Calculated properties

Sb4As2SeS2 (P-1) (C2/m-ordered) was studied in PBEsol, where its calculated band gap equals 0.00 eV.
Within r2SCAN-L, Zr2MnCu (P4/mmm) (P4/mmm configuration, 33% heteroatomic pairs) is found to have a calculated band gap of 0.00 eV.
Within HSE06, Zr6C (P-31m) is found to have a calculated band gap of 0.00 eV.
Within M06-SX, K3Ba6SbP2O3 (C2/m) is found to have a calculated band gap of 1.14 eV.
Fe3Ir (P63/mmc) (-1.5% equibiaxial strain in (0001)) was studied in WC, where its calculated band gap equals 0.00 eV.
Ti5Ga3 (Cmmm) was studied in rSCAN, where its calculated band gap equals 0.00 eV.
SrLiSn (P-6m2) was studied in r²SCAN, where its calculated band gap equals 0.00 eV.
Within PBE0, YAgO2 (P63/mmc) is found to have a calculated band gap of 4.73 eV.